[HSE06 on r2SCAN geometries] amorphous In-Ga oxide (In:Ga = 1:1), O atom (neighbours Ga at 1.83 Å (which has 3 O), In at 2.10 Å (6 O), In at 2.45 Å (6 O); 2.99 Å from the defect) at an O vacancy (charge +1; the missing O was bonded to 1 In and 2 Ga; nearest metals Ga at 1.6 Å, In at 2.1 Å, Ga at 2.8 Å, In at 3.4 Å and Ga at 3.5 Å) (remark: not checked against measurements; a learned potential made the glass): ¹⁷O a_iso = -30.2 MHz, ¹⁷O HFC tensor principal value of least magnitude = -14.2 MHz, intermediate-magnitude principal value of the ¹⁷O hyperfine tensor = -15.1 MHz, largest-magnitude principal value of the ¹⁷O hyperfine tensor = -61.4 MHz
[r2SCAN] amorphous 1:1:4 indium-gallium-zinc oxide, O atom (neighbours Ga at 1.85 Å (which has 4 O), Zn at 1.94 Å (4 O), In at 2.05 Å (2 O); 3.57 Å from the defect) at an O vacancy holding one H (charge 0; as H on metal; the missing O was bonded to 1 In and 2 Zn; nearest metals Zn at 1.8 Å, Zn at 1.9 Å, In at 2.5 Å, Zn at 2.8 Å and In at 3.0 Å) (remark: not checked against measurements; a learned potential made the glass; this form is never the stable one in HSE06): ¹⁷O a_iso = -43.0 MHz, ¹⁷O HFC tensor principal value of least magnitude = -23.4 MHz, intermediate-magnitude principal value of the ¹⁷O hyperfine tensor = -23.5 MHz, largest-magnitude principal value of the ¹⁷O hyperfine tensor = -82.1 MHz
[LAK on r2SCAN geometries] a-InGaZnO4 at a low density of 5.24 g/cm³, O atom (neighbours Ga at 1.83 Å (which has 4 O), Zn at 1.88 Å (2 O), In at 2.14 Å (5 O); 2.95 Å from the defect) at an O vacancy holding one H (charge 0; as H on metal; the missing O was bonded to 2 In, 1 Ga and 1 Zn; nearest metals Zn at 1.7 Å, Ga at 1.9 Å, In at 2.3 Å, In at 2.6 Å and In at 3.9 Å) (remark: not checked against measurements; a learned potential made the glass; this form is never the stable one in HSE06): ¹⁷O a_iso = -13.4 MHz, ¹⁷O HFC tensor principal value of least magnitude = -6.9 MHz, intermediate-magnitude principal value of the ¹⁷O hyperfine tensor = -7.1 MHz, largest-magnitude principal value of the ¹⁷O hyperfine tensor = -26.3 MHz